First-principles data

tetragonal YGe2 in I41/amd, biaxially strained by -2% in the (001) plane by DFT (PBEsol) -> DOS within ~0.2 eV of EF 0.355 states/eV per atom, strain energy Es 8.833 meV/atom, average in-plane stress (tensile positive) -3.390 GPa
orthorhombic In3Ta2Sc in Cmmm by DFT (r2SCAN) -> DOS within ~0.2 eV of EF 0.531 states/eV per atom
FeZnPb2O6 in R3, on the lattice of FeZnSn2O6 by DFT (r2SCAN) -> DOS within ~0.2 eV of EF 0.216 states/eV per atom, spin polarisation of the electronic states near the Fermi level 96.16 %, maximum local spin moment 3.292 μB
HfWS4 in C2/m by BEEF-vdW -> DOS within ~0.2 eV of EF 0.530 states/eV per atom
orthorhombic MoNbB2 in Amm2 by hybrid DFT (HSE06) -> DOS within ~0.2 eV of EF 0.309 states/eV per atom, ⟨vF⟩ 6.974 10⁵ m/s
orthorhombic Zn3Cu2Ni3 in Immm, biaxially strained by -1.5% in the (001) plane by SOGGA -> DOS within ~0.2 eV of EF 0.366 states/eV per atom
trigonal Co4Nb2Si3 in P-3m1 by hybrid DFT (HSE06) -> DOS within ~0.2 eV of EF 0.541 states/eV per atom
orthorhombic VTiB2 in Pmc21, external pressure of 10 GPa by DFT (r2SCAN) -> DOS within ~0.2 eV of EF 0.394 states/eV per atom
tetragonal SnCd4S5 in I4/mmm by hybrid DFT (HSE06) -> DOS within ~0.2 eV of EF 0.060 states/eV per atom
tetragonal Ga5CoU in P4/mmm, [001] axis strained uniaxially by +1% by MS-B86bl -> DOS within ~0.2 eV of EF 0.660 states/eV per atom
rhombohedral GaTa2Se2 in R-3m, biaxially strained by +1.5% in the (0001) plane by DFT-LDA -> DOS within ~0.2 eV of EF 0.455 states/eV per atom
orthorhombic Cd3S2Te in Immm by TPSS -> DOS within ~0.2 eV of EF 0.119 states/eV per atom